DFT results

Compound & Space group & System & Functional & Calculated minimum vertical band gap [eV] \\
\hline
TaIrGe(110) slab & F-43m & thickness t = 8.4 Å & hybrid DFT (HSE06) & 0.177 \\